Simulation summary

crystal & symmetry & case & theory & remark & d$_{NN}$(W–O) at q = -4 [Å] & displacement of W from the lattice site in charge state -4 [Å] \\
\hline
HfZrO4 & Cmmm & W on Zr's site & HSE06 & this charge state isn't settled & 2.04 & 0.27 \\